Computed values

α-cristobalite SiO2(101) surface with 4.9 single silanol groups per nm², band of the C-H stretch of CH bonded to two C and Hf (4 modes per cell) at the reacting site after the step O-H* + Hf(MeCp)2Me(OMe) → O-Hf(MeCp)Me(OMe)* + MeCpH, cell area 1.6 nm² / rev-vdW-DF2 (remark: the product may have lower forms) / mean length of the stretching bonds: 1.090 Å